Computed values

Within HSE06, rhombohedral NaCa2P (space group R-3m, No. 166) is found to have a V/N of 36.4 Å3/atom.

tetragonal silver tetrafluoroaurate (AgAuF4) (space group P4/mcc, No. 124) was studied in HSE06, where its calculated VBM–CBM gap equals 2.61 eV.

YNi3Al2 (space group P6/mmm) was studied in PBE, where its calculated VBM–CBM gap equals 0.00 eV.

monoclinic Cu2HfTeS2 (space group C2/m, No. 12) was studied in r2SCAN (remark: the crystal is unstable), where its energy to release solid elemental sulfur equals 0.31 eV per S atom.